Computed values

crystal; space group; theory; p-type doping limit above the valence-band top [eV]; n-type doping limit below the conduction-band bottom [eV]
LiSm2CuO2Se2; #115; the study of doping limits (r2SCAN, against HSE06's band edges); -0.72; 1.92
Pb2MgSe3; #164; the study of doping limits (r2SCAN+rVV10, against HSE06's band edges); -1.08; 0.24
Mg15RuS16; Im-3m; the study of doping limits (r2SCAN+rVV10, against HSE06's band edges); -0.34; 2.00
ordered Hg0.8Cd0.2S; #160; the study of doping limits (r2SCAN, against HSE06's band edges); 0.19; -0.92